Within r²SCAN, the (310) surface plane of Nb3Al2 [P4/mbm] is found to have a WF of 4.17 eV.
The (411) surface plane of Sr3Ni4Zn4 [Immm] (spin polarisation off) was studied in r²SCAN, where its WF equals 2.41 eV.
The (210) surface plane of Fe3Rh [P4/mmm] was studied in r²SCAN, where its WF equals 4.12 eV.
Within r²SCAN, the (101) surface of MnP-type FeP [Pnma] is found to have a WF of 5.08 eV.
The (100) surface plane of Pd2PtCu [Cmmm] was studied in r²SCAN, where its WF equals 4.86 eV.
Within r²SCAN, the (103) surface plane of CaBe2Ge2-type SrPd2Sb2 is found to have a WF of 3.93 eV.
Within r²SCAN, the (10-14) surface plane of rhombohedral perovskite PrNiO3 is found to have a WF of 5.73 eV.
Within r²SCAN, the (101) surface plane of Ta2V3C4 [C2/m] is found to have a WF of 4.18 eV.
The (100) surface plane of SrIr4B4 [P4_2/n] was studied in GGA-PBEsol, where its WF equals 3.26 eV.
The (010) surface plane of Fe3CoGa [Cm] was studied in r²SCAN, where its WF equals 4.74 eV.
The (20-3) surface plane of Ho3Fe2Ge4 [C2/m] was studied in r²SCAN, where its WF equals 3.68 eV.
Within r²SCAN, the (010) surface of Y3Au [Pnma] is found to have a WF of 2.83 eV.